| Compound | Symmetry | Case | Method | Remark | ⁶¹Ni anisotropic hyperfine interaction constant b (A∥ = a + 2b) [MHz] |
|---|---|---|---|---|---|
| zircon-type HfSiO₄ | - | point defect Ni_Hf, charge -1, spin 3/2, about Cs symmetry, nucleus: Ni with 6 O at 1.99 to 2.13 Å, part of the defect and with the most spin | DD-PBE0 on HSE06 geometries | transition-metal guests' couplings missed their lab check; the orbital term is left out, and may be large | 15.2 |
| α-Al₂O₃ | R3̄c | point defect Ni_Al, charge 0, spin 1/2, about C1 symmetry, nucleus: Ni with 6 O at 1.87 to 2.01 Å, part of the defect and with the most spin | HSE | transition-metal guests' couplings missed their lab check; the orbital term is left out, and may be large | 75.3 |